First-principles data

formula; case; theory; remark; shortest bond from adsorbate H to surface Hf [Å]; largest change in Si-H bond length on adsorption [Å]
SiH3(NMe2) adsorbed on aminated monoclinic HfO2(001), with 3.8 bridging NH2 and 3.8 bridging OH per nm²; undissociated, 0.95 molecules/nm²; r2SCAN+rVV10; the surface is metastable, as it has a lower form; 2.27; 0.020